Simulation summary

gaseous TiClI (name: chloroiodotitanium) was studied in G0W0@ωB97X-D3(BJ)//ωB97X-D3(BJ) (remark: not checked against measurements), where its binding energy of occupied level 7 (counted from the highest, with levels of like energy grouped) equals 12.9 eV, its binding energy of occupied level 8 (counted from the highest, with levels of like energy grouped) equals 13.1 eV, its binding energy of occupied level 9 (counted from the highest, with levels of like energy grouped) equals 20.7 eV and its binding energy of occupied level 10 (counted from the highest, with levels of like energy grouped) equals 24.2 eV.

Within G0W0@ωB97X-D3(BJ)//ωB97X-D3(BJ), gaseous MoF5(SH) (name: pentafluoro(sulfanyl)molybdenum) (remark: not checked against measurements) is found to have a binding energy of occupied level 7 (counted from the highest, with levels of like energy grouped) of 15.6 eV, a binding energy of occupied level 8 (counted from the highest, with levels of like energy grouped) of 16.2 eV, a binding energy of occupied level 9 (counted from the highest, with levels of like energy grouped) of 16.7 eV, a binding energy of occupied level 10 (counted from the highest, with levels of like energy grouped) of 17.7 eV, a binding energy of occupied level 11 (counted from the highest, with levels of like energy grouped) of 18.1 eV and a binding energy of occupied level 12 (counted from the highest, with levels of like energy grouped) of 18.8 eV.

gaseous CuFCl (name: chlorofluorocopper) was studied in G0W0@ωB97X-D3(BJ)//ωB97X-D3(BJ) (remark: not checked against measurements), where its binding energy of occupied level 7 (counted from the highest, with levels of like energy grouped) equals 15.8 eV, its binding energy of occupied level 8 (counted from the highest, with levels of like energy grouped) equals 16.1 eV, its binding energy of occupied level 9 (counted from the highest, with levels of like energy grouped) equals 16.7 eV, its binding energy of occupied level 10 (counted from the highest, with levels of like energy grouped) equals 17.1 eV, its binding energy of occupied level 11 (counted from the highest, with levels of like energy grouped) equals 18.0 eV and its binding energy of occupied level 12 (counted from the highest, with levels of like energy grouped) equals 24.9 eV.

Within G0W0@ωB97X-D3(BJ)//ωB97X-D3(BJ), gaseous AsCl2(SMe) (name: dichloro(methanethiolato)arsine) is found to have a binding energy of occupied level 7 (counted from the highest, with levels of like energy grouped) of 15.5 eV and a binding energy of occupied level 8 (counted from the highest, with levels of like energy grouped) of 18.7 eV.

gaseous WO(OMe)2 (name: dimethoxooxotungsten) was studied in G0W0@ωB97X-D3(BJ)//ωB97X-D3(BJ) (remark: not checked against measurements), where its binding energy of occupied level 7 (counted from the highest, with levels of like energy grouped) equals 16.2 eV, its binding energy of occupied level 8 (counted from the highest, with levels of like energy grouped) equals 16.8 eV, its binding energy of occupied level 9 (counted from the highest, with levels of like energy grouped) equals 22.9 eV, its binding energy of occupied level 10 (counted from the highest, with levels of like energy grouped) equals 27.6 eV and its binding energy of occupied level 11 (counted from the highest, with levels of like energy grouped) equals 31.3 eV.

gaseous NiHBr (name: bromohydridonickel) was studied in G0W0@ωB97X-D3(BJ)//ωB97X-D3(BJ) (remark: not checked against measurements), where its binding energy of occupied level 7 (counted from the highest, with levels of like energy grouped) equals 12.2 eV, its binding energy of occupied level 8 (counted from the highest, with levels of like energy grouped) equals 13.0 eV, its binding energy of occupied level 9 (counted from the highest, with levels of like energy grouped) equals 13.5 eV, its binding energy of occupied level 10 (counted from the highest, with levels of like energy grouped) equals 13.7 eV, its binding energy of occupied level 11 (counted from the highest, with levels of like energy grouped) equals 14.4 eV and its binding energy of occupied level 12 (counted from the highest, with levels of like energy grouped) equals 14.7 eV.

gaseous ScHEt2 (name: diethylhydridoscandium) was studied in G0W0@ωB97X-D3(BJ)//ωB97X-D3(BJ) (remark: not checked against measurements), where its binding energy of occupied level 7 (counted from the highest, with levels of like energy grouped) equals 15.4 eV, its binding energy of occupied level 8 (counted from the highest, with levels of like energy grouped) equals 15.7 eV, its binding energy of occupied level 9 (counted from the highest, with levels of like energy grouped) equals 19.9 eV, its binding energy of occupied level 10 (counted from the highest, with levels of like energy grouped) equals 24.2 eV and its binding energy of occupied level 11 (counted from the highest, with levels of like energy grouped) equals 38.0 eV.

gaseous TiF2(NH3) (name: amminedifluorotitanium) was studied in G0W0@ωB97X-D3(BJ)//ωB97X-D3(BJ) (remark: not checked against measurements), where its binding energy of occupied level 7 (counted from the highest, with levels of like energy grouped) equals 18.8 eV, its binding energy of occupied level 8 (counted from the highest, with levels of like energy grouped) equals 29.9 eV, its binding energy of occupied level 9 (counted from the highest, with levels of like energy grouped) equals 34.0 eV and its binding energy of occupied level 10 (counted from the highest, with levels of like energy grouped) equals 34.4 eV.

Within G0W0@ωB97X-D3(BJ)//ωB97X-D3(BJ), gaseous MoCp2Cl (name: chlorobis(cyclopentadienyl)molybdenum) (remark: not checked against measurements) is found to have a binding energy of occupied level 7 (counted from the highest, with levels of like energy grouped) of 10.1 eV, a binding energy of occupied level 8 (counted from the highest, with levels of like energy grouped) of 10.3 eV, a binding energy of occupied level 9 (counted from the highest, with levels of like energy grouped) of 10.8 eV, a binding energy of occupied level 10 (counted from the highest, with levels of like energy grouped) of 10.9 eV, a binding energy of occupied level 11 (counted from the highest, with levels of like energy grouped) of 12.7 eV and a binding energy of occupied level 12 (counted from the highest, with levels of like energy grouped) of 13.4 eV.

Within G0W0@ωB97X-D3(BJ)//ωB97X-D3(BJ), gaseous NbCl4(NEtMe) (name: tetrachloro(ethylmethylamido)niobium) (remark: not checked against measurements) is found to have a binding energy of occupied level 7 (counted from the highest, with levels of like energy grouped) of 13.3 eV, a binding energy of occupied level 8 (counted from the highest, with levels of like energy grouped) of 13.6 eV, a binding energy of occupied level 9 (counted from the highest, with levels of like energy grouped) of 13.7 eV, a binding energy of occupied level 10 (counted from the highest, with levels of like energy grouped) of 13.9 eV, a binding energy of occupied level 11 (counted from the highest, with levels of like energy grouped) of 14.0 eV and a binding energy of occupied level 12 (counted from the highest, with levels of like energy grouped) of 14.9 eV.

gaseous Ni(OAc)2 (name: bis(acetato)nickel) was studied in G0W0@ωB97X-D3(BJ)//ωB97X-D3(BJ) (remark: not checked against measurements; a ground state's spin is unsure), where its binding energy of occupied level 7 (counted from the highest, with levels of like energy grouped) equals 11.6 eV, its binding energy of occupied level 8 (counted from the highest, with levels of like energy grouped) equals 12.0 eV, its binding energy of occupied level 9 (counted from the highest, with levels of like energy grouped) equals 12.3 eV, its binding energy of occupied level 10 (counted from the highest, with levels of like energy grouped) equals 12.5 eV, its binding energy of occupied level 11 (counted from the highest, with levels of like energy grouped) equals 12.7 eV and its binding energy of occupied level 12 (counted from the highest, with levels of like energy grouped) equals 13.1 eV.

Within G0W0@ωB97X-D3(BJ)//ωB97X-D3(BJ), gaseous Co(MeCp)(CO)2 (name: dicarbonyl(methylcyclopentadienyl)cobalt) (remark: not checked against measurements) is found to have a binding energy of occupied level 7 (counted from the highest, with levels of like energy grouped) of 13.0 eV, a binding energy of occupied level 8 (counted from the highest, with levels of like energy grouped) of 13.7 eV, a binding energy of occupied level 9 (counted from the highest, with levels of like energy grouped) of 14.2 eV, a binding energy of occupied level 10 (counted from the highest, with levels of like energy grouped) of 14.5 eV, a binding energy of occupied level 11 (counted from the highest, with levels of like energy grouped) of 14.6 eV and a binding energy of occupied level 12 (counted from the highest, with levels of like energy grouped) of 14.9 eV.

gaseous TaMeCl (name: chloro(methyl)tantalum) was studied in G0W0@ωB97X-D3(BJ)//ωB97X-D3(BJ) (remark: not checked against measurements; a ground state's spin is unsure), where its binding energy of occupied level 7 (counted from the highest, with levels of like energy grouped) equals 21.9 eV and its binding energy of occupied level 8 (counted from the highest, with levels of like energy grouped) equals 24.4 eV.

gaseous V(OMe)4 (name: tetramethoxovanadium) was studied in G0W0@ωB97X-D3(BJ)//ωB97X-D3(BJ) (remark: not checked against measurements), where its binding energy of occupied level 7 (counted from the highest, with levels of like energy grouped) equals 14.7 eV, its binding energy of occupied level 8 (counted from the highest, with levels of like energy grouped) equals 14.9 eV, its binding energy of occupied level 9 (counted from the highest, with levels of like energy grouped) equals 15.1 eV, its binding energy of occupied level 10 (counted from the highest, with levels of like energy grouped) equals 15.4 eV, its binding energy of occupied level 11 (counted from the highest, with levels of like energy grouped) equals 15.4 eV and its binding energy of occupied level 12 (counted from the highest, with levels of like energy grouped) equals 15.5 eV.

Within G0W0@ωB97X-D3(BJ)//ωB97X-D3(BJ), gaseous SiBr2I (name: dibromoiodosilyl radical) (remark: not checked against measurements) is found to have a binding energy of occupied level 7 (counted from the highest, with levels of like energy grouped) of 12.1 eV, a binding energy of occupied level 8 (counted from the highest, with levels of like energy grouped) of 12.5 eV, a binding energy of occupied level 9 (counted from the highest, with levels of like energy grouped) of 13.0 eV, a binding energy of occupied level 10 (counted from the highest, with levels of like energy grouped) of 13.5 eV, a binding energy of occupied level 11 (counted from the highest, with levels of like energy grouped) of 16.4 eV and a binding energy of occupied level 12 (counted from the highest, with levels of like energy grouped) of 16.9 eV.

Within G0W0@ωB97X-D3(BJ)//ωB97X-D3(BJ), gaseous MnI(CO)4 (name: tetracarbonyliodomanganese) (remark: not checked against measurements) is found to have a binding energy of occupied level 7 (counted from the highest, with levels of like energy grouped) of 15.0 eV, a binding energy of occupied level 8 (counted from the highest, with levels of like energy grouped) of 15.2 eV, a binding energy of occupied level 9 (counted from the highest, with levels of like energy grouped) of 15.4 eV, a binding energy of occupied level 10 (counted from the highest, with levels of like energy grouped) of 16.4 eV, a binding energy of occupied level 11 (counted from the highest, with levels of like energy grouped) of 16.8 eV and a binding energy of occupied level 12 (counted from the highest, with levels of like energy grouped) of 17.3 eV.

gaseous Ge(SMe)4 (name: tetrakis(methanethiolato)germane) was studied in G0W0@ωB97X-D3(BJ)//ωB97X-D3(BJ), where its binding energy of occupied level 7 (counted from the highest, with levels of like energy grouped) equals 13.6 eV, its binding energy of occupied level 8 (counted from the highest, with levels of like energy grouped) equals 14.3 eV, its binding energy of occupied level 9 (counted from the highest, with levels of like energy grouped) equals 14.7 eV, its binding energy of occupied level 10 (counted from the highest, with levels of like energy grouped) equals 15.0 eV, its binding energy of occupied level 11 (counted from the highest, with levels of like energy grouped) equals 15.3 eV and its binding energy of occupied level 12 (counted from the highest, with levels of like energy grouped) equals 16.4 eV.

Within G0W0@ωB97X-D3(BJ)//ωB97X-D3(BJ), gaseous HfCpH3 (name: (cyclopentadienyl)trihydridohafnium) (remark: not checked against measurements) is found to have a binding energy of occupied level 7 (counted from the highest, with levels of like energy grouped) of 18.2 eV, a binding energy of occupied level 8 (counted from the highest, with levels of like energy grouped) of 18.7 eV, a binding energy of occupied level 9 (counted from the highest, with levels of like energy grouped) of 23.2 eV and a binding energy of occupied level 10 (counted from the highest, with levels of like energy grouped) of 27.7 eV.

Within G0W0@ωB97X-D3(BJ)//ωB97X-D3(BJ), gaseous Pt(CO)3(PMe3) (name: tricarbonyl(trimethylphosphine)platinum) (remark: not checked against measurements) is found to have a binding energy of occupied level 7 (counted from the highest, with levels of like energy grouped) of 14.6 eV, a binding energy of occupied level 8 (counted from the highest, with levels of like energy grouped) of 15.3 eV, a binding energy of occupied level 9 (counted from the highest, with levels of like energy grouped) of 15.4 eV, a binding energy of occupied level 10 (counted from the highest, with levels of like energy grouped) of 15.7 eV, a binding energy of occupied level 11 (counted from the highest, with levels of like energy grouped) of 16.3 eV and a binding energy of occupied level 12 (counted from the highest, with levels of like energy grouped) of 18.4 eV.

Within G0W0@ωB97X-D3(BJ)//ωB97X-D3(BJ), gaseous TiO(OH)2 (name: dihydroxooxotitanium) (remark: not checked against measurements) is found to have a binding energy of occupied level 7 (counted from the highest, with levels of like energy grouped) of 27.1 eV and a binding energy of occupied level 8 (counted from the highest, with levels of like energy grouped) of 30.5 eV.

gaseous AsO2I (name: iododioxoarsenic) was studied in G0W0@ωB97X-D3(BJ)//ωB97X-D3(BJ), where its binding energy of occupied level 7 (counted from the highest, with levels of like energy grouped) equals 14.4 eV, its binding energy of occupied level 8 (counted from the highest, with levels of like energy grouped) equals 14.8 eV and its binding energy of occupied level 9 (counted from the highest, with levels of like energy grouped) equals 18.5 eV.

gaseous CrO2H2 (name: dihydridodioxochromium) was studied in G0W0@ωB97X-D3(BJ)//ωB97X-D3(BJ) (remark: not checked against measurements), where its binding energy of occupied level 7 (counted from the highest, with levels of like energy grouped) equals 15.2 eV, its binding energy of occupied level 8 (counted from the highest, with levels of like energy grouped) equals 15.5 eV and its binding energy of occupied level 9 (counted from the highest, with levels of like energy grouped) equals 29.5 eV.

gaseous Zr(GeH3)(NMe2)3 (name: tris(dimethylamido)(germyl)zirconium) was studied in G0W0@ωB97X-D3(BJ)//ωB97X-D3(BJ) (remark: not checked against measurements), where its binding energy of occupied level 7 (counted from the highest, with levels of like energy grouped) equals 15.2 eV, its binding energy of occupied level 8 (counted from the highest, with levels of like energy grouped) equals 15.5 eV, its binding energy of occupied level 9 (counted from the highest, with levels of like energy grouped) equals 15.6 eV, its binding energy of occupied level 10 (counted from the highest, with levels of like energy grouped) equals 16.1 eV, its binding energy of occupied level 11 (counted from the highest, with levels of like energy grouped) equals 16.6 eV and its binding energy of occupied level 12 (counted from the highest, with levels of like energy grouped) equals 19.9 eV.

gaseous AsMe3 (name: trimethylarsine) was studied in G0W0@ωB97X-D3(BJ)//ωB97X-D3(BJ) (remark: not checked against measurements), where its binding energy of occupied level 7 (counted from the highest, with levels of like energy grouped) equals 22.2 eV and its binding energy of occupied level 8 (counted from the highest, with levels of like energy grouped) equals 23.6 eV.

Within G0W0@ωB97X-D3(BJ)//ωB97X-D3(BJ), gaseous Fe(C4H6)(CO)3 (name: (butadiene)tricarbonyliron) (remark: not checked against measurements) is found to have a binding energy of occupied level 7 (counted from the highest, with levels of like energy grouped) of 13.3 eV, a binding energy of occupied level 8 (counted from the highest, with levels of like energy grouped) of 13.4 eV, a binding energy of occupied level 9 (counted from the highest, with levels of like energy grouped) of 13.9 eV, a binding energy of occupied level 10 (counted from the highest, with levels of like energy grouped) of 14.4 eV, a binding energy of occupied level 11 (counted from the highest, with levels of like energy grouped) of 14.7 eV and a binding energy of occupied level 12 (counted from the highest, with levels of like energy grouped) of 15.4 eV.

Within G0W0@ωB97X-D3(BJ)//ωB97X-D3(BJ), gaseous Cu(acac)(N2) (name: (acetylacetonato)(dinitrogen)copper) (remark: not checked against measurements) is found to have a binding energy of occupied level 7 (counted from the highest, with levels of like energy grouped) of 10.8 eV, a binding energy of occupied level 8 (counted from the highest, with levels of like energy grouped) of 12.2 eV, a binding energy of occupied level 9 (counted from the highest, with levels of like energy grouped) of 12.8 eV, a binding energy of occupied level 10 (counted from the highest, with levels of like energy grouped) of 13.4 eV, a binding energy of occupied level 11 (counted from the highest, with levels of like energy grouped) of 13.6 eV and a binding energy of occupied level 12 (counted from the highest, with levels of like energy grouped) of 14.1 eV.

Within G0W0@ωB97X-D3(BJ)//ωB97X-D3(BJ), gaseous V(NH2)3 (name: triamidovanadium) (remark: not checked against measurements) is found to have a binding energy of occupied level 7 (counted from the highest, with levels of like energy grouped) of 12.3 eV, a binding energy of occupied level 8 (counted from the highest, with levels of like energy grouped) of 12.6 eV, a binding energy of occupied level 9 (counted from the highest, with levels of like energy grouped) of 13.2 eV, a binding energy of occupied level 10 (counted from the highest, with levels of like energy grouped) of 13.4 eV, a binding energy of occupied level 11 (counted from the highest, with levels of like energy grouped) of 15.8 eV and a binding energy of occupied level 12 (counted from the highest, with levels of like energy grouped) of 25.4 eV.

gaseous GeCl4(py) (name: tetrachloro(pyridine)germanium) was studied in G0W0@ωB97X-D3(BJ)//ωB97X-D3(BJ), where its binding energy of occupied level 7 (counted from the highest, with levels of like energy grouped) equals 12.1 eV, its binding energy of occupied level 8 (counted from the highest, with levels of like energy grouped) equals 12.3 eV, its binding energy of occupied level 9 (counted from the highest, with levels of like energy grouped) equals 13.5 eV, its binding energy of occupied level 10 (counted from the highest, with levels of like energy grouped) equals 13.9 eV, its binding energy of occupied level 11 (counted from the highest, with levels of like energy grouped) equals 14.1 eV and its binding energy of occupied level 12 (counted from the highest, with levels of like energy grouped) equals 14.7 eV.

gaseous SeMe(SiH3) (name: methyl(silyl)selenium) was studied in G0W0@ωB97X-D3(BJ)//ωB97X-D3(BJ), where its binding energy of occupied level 7 (counted from the highest, with levels of like energy grouped) equals 17.7 eV.

Within G0W0@ωB97X-D3(BJ)//ωB97X-D3(BJ), gaseous Ru(MeCp) (name: (methylcyclopentadienyl)ruthenium) (remark: not checked against measurements) is found to have a binding energy of occupied level 7 (counted from the highest, with levels of like energy grouped) of 9.3 eV, a binding energy of occupied level 8 (counted from the highest, with levels of like energy grouped) of 9.7 eV, a binding energy of occupied level 9 (counted from the highest, with levels of like energy grouped) of 12.2 eV, a binding energy of occupied level 10 (counted from the highest, with levels of like energy grouped) of 12.2 eV, a binding energy of occupied level 11 (counted from the highest, with levels of like energy grouped) of 12.5 eV and a binding energy of occupied level 12 (counted from the highest, with levels of like energy grouped) of 13.3 eV.

gaseous GaCl(OH) (name: chloro(hydroxo)gallium) was studied in G0W0@ωB97X-D3(BJ)//ωB97X-D3(BJ) (remark: not checked against measurements), where its binding energy of occupied level 7 (counted from the highest, with levels of like energy grouped) equals 14.5 eV, its binding energy of occupied level 8 (counted from the highest, with levels of like energy grouped) equals 17.1 eV, its binding energy of occupied level 9 (counted from the highest, with levels of like energy grouped) equals 24.6 eV, its binding energy of occupied level 10 (counted from the highest, with levels of like energy grouped) equals 24.9 eV, its binding energy of occupied level 11 (counted from the highest, with levels of like energy grouped) equals 27.2 eV and its binding energy of occupied level 12 (counted from the highest, with levels of like energy grouped) equals 27.3 eV.

Within G0W0@ωB97X-D3(BJ)//ωB97X-D3(BJ), gaseous PH2(hmds) (name: (bis(trimethylsilyl)amino)phosphine) is found to have a binding energy of occupied level 7 (counted from the highest, with levels of like energy grouped) of 13.4 eV, a binding energy of occupied level 8 (counted from the highest, with levels of like energy grouped) of 13.7 eV, a binding energy of occupied level 9 (counted from the highest, with levels of like energy grouped) of 14.1 eV, a binding energy of occupied level 10 (counted from the highest, with levels of like energy grouped) of 14.4 eV, a binding energy of occupied level 11 (counted from the highest, with levels of like energy grouped) of 14.7 eV and a binding energy of occupied level 12 (counted from the highest, with levels of like energy grouped) of 15.0 eV.